PBEsol run on TaRh2Al (No. 123) finished: volume per atom = 14 A^3/atom
PET-OMat-S (machine-learned potential) run on HfZrCuZn (P4mm) finished: Hill-averaged shear modulus GH = 30.38 GPa, isotropic Young's modulus in the Voigt–Reuss–Hill (VRH) scheme = 83.55 GPa, single-crystal elastic constant C11 = 125.5 GPa, single-crystal elastic constant C12 = 103.5 GPa, single-crystal elastic constant C13 = 103.6 GPa, single-crystal elastic constant C33 = 131.7 GPa
HSE06 run on Al2B3N5 (No. 119) finished: volume per atom = 7 A^3/atom
PBEsol run on Hf3RuN4 (Cmmm), on the lattice of Hf3TiN4 finished: DOS near EF (about ±0.2 eV) = 0.608 states/eV per atom